DFT results

crystal, case, functional, remark, areal density of O(film)–Pt(electrode) contacts [per nm²], minimum distance between O in the film and Pt in the electrode [angstrom], average O(film)–Pt(electrode) bond length [angstrom], areal density of Hf(film)–Pt(electrode) contacts [per nm²], minimum distance between Hf in the film and Pt in the electrode [angstrom], average Hf(film)–Pt(electrode) bond length [angstrom]
slab of Pca2_1 Hf₀.₅Zr₀.₅O₂(111) in contact on both sides with the (111) surface of short-circuited platinum electrodes, "6 cation planes thick, ordered alloy, fcc Pt strained to fit the film, abrupt single-domain model, polarization counted from cubic fluorite, with 1/2 H added for each outermost cation at its top interface, polarized away from the top interface, at the interface that the polarization points toward", r2SCAN+rVV10, not checked against measurements, 6.6, 2.06, 2.13, 13.3, 2.80, 3.24